DFT results

## monoclinic Hg2ZnO3 in P21
r2SCAN+rVV10 results
density: 8.86 g/cm³
energy above competing phases: 154 meV/atom
cohesive energy: 2.65 eV/atom

## orthorhombic BaZnTi2N4 in Ama2
r2SCAN+rVV10 results
density: 4.45 g/cm³
energy above competing phases: 37 meV/atom
cohesive energy: 5.43 eV/atom

## tetragonal La5Fe2Ga in I4/mcm
DFT-r2SCAN results
density: 6.49 g/cm³
energy above competing phases: 125 meV/atom
cohesive energy: 4.04 eV/atom
states at Fermi level: 0.71 per eV per atom

## hexagonal Zr2WN4 in P63/mmc
DFT-r2SCAN results
density: 8.11 g/cm³
cohesive energy: 6.77 eV/atom
states at Fermi level: 0.14 per eV per atom

## monoclinic Ge3As6S in P2/m
r2SCAN+rVV10 results
density: 4.59 g/cm³
energy above competing phases: 26 meV/atom
cohesive energy: 3.45 eV/atom

## monoclinic AlSi in P21/m
DFT-r2SCAN results
density: 2.41 g/cm³
energy above competing phases: 82 meV/atom
cohesive energy: 4.05 eV/atom
states at Fermi level: 0.18 per eV per atom

## rhombohedral SnMo3SiN5 in R-3m
r2SCAN+rVV10 results
density: 7.37 g/cm³
energy above competing phases: 163 meV/atom
cohesive energy: 5.64 eV/atom
states at Fermi level: 0.24 per eV per atom

## monoclinic BaYGe2 in P21/c, NM calculation
DFT-r2SCAN results
density: 5.46 g/cm³
cohesive energy: 4.27 eV/atom
states at Fermi level: 0.362 per eV per atom

## marcasite lithium superoxide
DFT-r2SCAN results
density: 2.40 g/cm³
energy above competing phases: 42 meV/atom
cohesive energy: 3.39 eV/atom

## orthorhombic CoScZrO5 in Pbca
r2SCAN+U results
density: 5.40 g/cm³
energy above competing phases: 39 meV/atom

## monoclinic La6VN in P21/m
DFT-r2SCAN results
density: 6.01 g/cm³
cohesive energy: 4.53 eV/atom
states at Fermi level: 0.83 per eV per atom

## orthorhombic Ni2NbSi in Pmn21
DFT-r2SCAN results
density: 7.86 g/cm³
energy above competing phases: 76 meV/atom
cohesive energy: 5.66 eV/atom
states at Fermi level: 0.61 per eV per atom